Formula; System; Theory; Remark; Result
low-density amorphous InGaZnO₄ (5.53 g/cm³); "Ga atom (bonded to 4 O; 3.02 Å from the defect) at an O vacancy (charge +2; the missing O was bonded to 2 In and 2 Ga; nearest metals In at 2.3 Å, Ga at 2.5 Å, In at 2.6 Å, Ga at 3.0 Å and Ga at 3.3 Å)"; r²SCAN; "such values missed their lab check; a learned potential made the glass"; "quadrupole coupling C_Q of ⁷¹Ga 21.7 MHz; field-gradient asymmetry η 0.46"
a-In-Ga-O (cation ratio In:Ga = 1:1); Ga atom (bonded to 4 O at 1.82 to 1.90 Å) (the higher in coupling of 2 such), defect-free quenched configuration #4; HSE06 on r²SCAN geometries; "such values missed their lab check; a learned potential made the glass"; quadrupole coupling C_Q of ⁷¹Ga 25.4 MHz
amorphous In-Ga-Zn oxide (In:Ga:Zn = 5:1:3); Ga atom (bonded to 4 O at 1.81 to 1.92 Å), defect-free, quenched sample 3; LAK on r²SCAN geometries; "such values missed their lab check; a learned potential made the glass"; quadrupole coupling C_Q of ⁷¹Ga 17.2 MHz
a-In-Ga-O (cation ratio In:Ga = 1:5); "Ga atom (bonded to 4 O; 3.77 Å from the defect) at interstitial H (charge -1; as a hydroxyl; nearest metals Ga at 2.4 Å, Ga at 2.7 Å, In at 2.7 Å, Ga at 2.9 Å and Ga at 3.6 Å)"; LAK on r²SCAN geometries; "such values missed their lab check; a learned potential made the glass; metals trap two of the electrons, and in HSE06 such forms are almost never as stable as charge +1; includes a lasting rearrangement of the glass"; quadrupole coupling C_Q of ⁷¹Ga 25.8 MHz
amorphous In-Ga-Zn-O (In:Ga:Zn = 4:2:3); "Ga atom (bonded to 4 O; to 5 O without the defect; 2.05 Å from the defect) at an O vacancy (charge +2; the missing O was bonded to 2 In, 1 Ga and 1 Zn; nearest metals Ga at 2.0 Å, In at 2.1 Å, In at 2.5 Å, Zn at 2.6 Å and Zn at 3.2 Å)"; HSE06 on r²SCAN geometries; "such values missed their lab check; a learned potential made the glass"; quadrupole coupling C_Q of ⁷¹Ga 16.0 MHz
amorphous In-Ga-Zn-O (In:Ga:Zn = 1:3:2); "Ga atom (bonded to 4 O; 3.88 Å from the defect) at interstitial H (charge +1; as a hydroxyl; nearest metals Ga at 2.5 Å, Zn at 2.7 Å, In at 2.8 Å, Ga at 3.4 Å and Ga at 3.4 Å)"; LAK on r²SCAN geometries; "such values missed their lab check; a learned potential made the glass"; quadrupole coupling C_Q of ⁷¹Ga 15.0 MHz
amorphous In-Ga-Zn-O (In:Ga:Zn = 4:1:1); "Ga atom (bonded to 4 O; 2.53 Å from the defect) at an O vacancy holding two H (charge +2; as one H on metal and a hydroxyl; the missing O was bonded to 3 In and 1 Ga; nearest metals In at 2.2 Å, In at 2.2 Å, In at 2.3 Å, Ga at 2.4 Å and In at 3.1 Å)"; LAK on r²SCAN geometries; "such values missed their lab check; a learned potential made the glass"; quadrupole coupling C_Q of ⁷¹Ga 18.3 MHz
amorphous Ga₂O₃ (a-Ga₂O₃); "Ga atom (neighbours O at 1.83, 1.83, 1.87 and 1.88 Å; nearest metal Ga at 2.91 Å; 2.17 Å from the defect) at an O vacancy (charge +2; the missing O was bonded to 4 Ga; nearest metals Ga at 2.1 Å, Ga at 2.2 Å, Ga at 2.3 Å, Ga at 2.4 Å and Ga at 3.3 Å)"; HSE06 on r²SCAN geometries; "such values missed their lab check; a learned potential made the glass"; "quadrupole coupling C_Q of ⁷¹Ga 29.9 MHz; field-gradient asymmetry η 0.69"
amorphous In-Ga-Zn oxide (In:Ga:Zn = 2:2:1); "Ga atom (bonded to 4 O; 3.74 Å from the defect) at interstitial H (charge -1; as H on metal; nearest metals Zn at 1.6 Å, In at 2.3 Å, In at 2.6 Å, Ga at 3.4 Å and In at 3.6 Å)"; LAK on r²SCAN geometries; "such values missed their lab check; a learned potential made the glass; usually not the lowest form at this charge"; quadrupole coupling C_Q of ⁷¹Ga 20.3 MHz
amorphous In-Ga-Zn-O (In:Ga:Zn = 1:2:1); Ga atom (bonded to 5 O at 1.84 to 2.14 Å), defect-free quenched configuration #1; HSE06 on r²SCAN geometries; "such values missed their lab check; a learned potential made the glass"; quadrupole coupling C_Q of ⁷¹Ga 15.6 MHz
amorphous In-Ga-Zn oxide (In:Ga:Zn = 1:3:6); "Ga atom (bonded to 4 O; 3.77 Å from the defect) at an O vacancy holding one H (charge -1; as H on metal; the missing O was bonded to 1 Ga and 2 Zn; nearest metals Ga at 1.5 Å, Zn at 1.7 Å, Zn at 1.8 Å, Zn at 2.7 Å and Ga at 3.3 Å)"; r²SCAN; "such values missed their lab check; a learned potential made the glass; metals trap two of the electrons, and in HSE06 such forms are almost never as stable as charge +1"; "quadrupole coupling C_Q of ⁷¹Ga -18.2 MHz; field-gradient asymmetry η 0.60"
amorphous In-Ga-Zn-O (In:Ga:Zn = 1:1:2); "Ga atom (bonded to 5 O; to 4 O without the defect; 2.50 Å from the defect) at interstitial H (charge -1; as a hydroxyl; nearest metals Zn at 2.3 Å, Zn at 2.3 Å, Ga at 2.5 Å, Ga at 2.8 Å and In at 3.0 Å)"; r²SCAN; "such values missed their lab check; a learned potential made the glass; metals trap two of the electrons, and in HSE06 such forms are almost never as stable as charge +1"; "quadrupole coupling C_Q of ⁷¹Ga -10.1 MHz; field-gradient asymmetry η 0.74"
amorphous In-Ga-Zn oxide (In:Ga:Zn = 2:1:3); "Ga atom (bonded to 4 O; to 5 O without the defect; 2.52 Å from the defect) at an O vacancy (charge +2; the missing O was bonded to 1 In, 1 Ga and 2 Zn; nearest metals Zn at 2.1 Å, Zn at 2.2 Å, In at 2.4 Å, Ga at 2.5 Å and In at 3.0 Å)"; HSE06 on r²SCAN geometries; "such values missed their lab check; a learned potential made the glass"; quadrupole coupling C_Q of ⁷¹Ga -32.2 MHz
a-Ga-Zn-O (cation ratio Ga:Zn = 5:1); "Ga atom (bonded to 4 O; 2.91 Å from the defect) at an O vacancy (charge +2; the missing O was bonded to 1 Ga and 2 Zn; nearest metals Ga at 2.3 Å, Zn at 2.9 Å, Ga at 2.9 Å, Zn at 2.9 Å and Ga at 3.3 Å)"; HSE06 on r²SCAN geometries; "such values missed their lab check; a learned potential made the glass"; quadrupole coupling C_Q of ⁷¹Ga 20.7 MHz
amorphous Ga-Zn oxide (Ga:Zn = 2:1); "Ga atom (bonded to 4 O; 3.25 Å from the defect) at interstitial H (charge -1; as a hydroxyl; nearest metals Ga at 2.5 Å, Ga at 2.5 Å, Zn at 2.9 Å, Ga at 3.0 Å and Ga at 3.2 Å)"; r²SCAN; "such values missed their lab check; a learned potential made the glass; metals trap two of the electrons, and in HSE06 such forms are almost never as stable as charge +1; includes a lasting rearrangement of the glass"; "quadrupole coupling C_Q of ⁷¹Ga 18.8 MHz; field-gradient asymmetry η 0.60"
a-Ga-Zn-O (cation ratio Ga:Zn = 1:5); "Ga atom (bonded to 4 O; 3.81 Å from the defect) at an O vacancy (charge +2; the missing O was bonded to 1 Ga and 3 Zn; nearest metals Zn at 2.1 Å, Zn at 2.2 Å, Zn at 2.3 Å, Ga at 2.4 Å and Zn at 3.5 Å)"; LAK on r²SCAN geometries; "such values missed their lab check; a learned potential made the glass; includes a lasting rearrangement of the glass"; quadrupole coupling C_Q of ⁷¹Ga 16.3 MHz
a-In-Ga-O (cation ratio In:Ga = 1:2); "Ga atom (with a share of the trapped electrons; neighbours O at 1.87, 1.90 and 1.97 Å; nearest metal In at 2.75 Å; 1.62 Å from the defect) at an O vacancy (charge 0; the missing O was bonded to 2 In and 1 Ga; nearest metals Ga at 1.6 Å, In at 1.9 Å, In at 2.4 Å, Ga at 3.0 Å and Ga at 3.4 Å)"; r²SCAN; "such values missed their lab check; a learned potential made the glass"; "quadrupole coupling C_Q of ⁷¹Ga 22.7 MHz; field-gradient asymmetry η 0.62"
a-Ga-Zn-O (cation ratio Ga:Zn = 1:2); Ga atom (bonded to 4 O at 1.81 to 1.92 Å), defect-free quenched configuration #2; r²SCAN; "such values missed their lab check; a learned potential made the glass"; "quadrupole coupling C_Q of ⁷¹Ga 21.8 MHz; field-gradient asymmetry η 0.19"
amorphous In-Ga-Zn-O (In:Ga:Zn = 2:1:1); "Ga atom (bonded to 5 O; 3.94 Å from the defect) at an O vacancy (charge 0; the missing O was bonded to 3 In and 1 Zn; nearest metals Zn at 1.8 Å, In at 1.9 Å, In at 2.1 Å, In at 2.2 Å and In at 3.6 Å)"; HSE06 on r²SCAN geometries; "such values missed their lab check; a learned potential made the glass; includes a lasting rearrangement of the glass"; quadrupole coupling C_Q of ⁷¹Ga 12.6 MHz
amorphous In-Ga-Zn-O (In:Ga:Zn = 2:3:1); "Ga atom (bonded to 5 O; 2.73 Å from the defect) at an O vacancy (charge 0; the missing O was bonded to 1 In and 2 Ga; nearest metals Ga at 1.5 Å, Ga at 1.5 Å, In at 2.3 Å, Ga at 2.7 Å and Ga at 3.5 Å)"; LAK on r²SCAN geometries; "such values missed their lab check; a learned potential made the glass"; quadrupole coupling C_Q of ⁷¹Ga -9.9 MHz
amorphous In-Ga-Zn-O (In:Ga:Zn = 3:1:2); Ga atom (bonded to 4 O at 1.85 to 1.88 Å), defect-free quenched configuration #1; HSE06 on r²SCAN geometries; "such values missed their lab check; a learned potential made the glass"; quadrupole coupling C_Q of ⁷¹Ga 14.3 MHz
amorphous In-Ga-Zn-O (In:Ga:Zn = 3:1:1); Ga atom (bonded to 4 O at 1.83 to 1.89 Å) (the higher in coupling of 2 such), defect-free quenched configuration #1; r²SCAN; "such values missed their lab check; a learned potential made the glass"; "quadrupole coupling C_Q of ⁷¹Ga 22.2 MHz; field-gradient asymmetry η 0.43"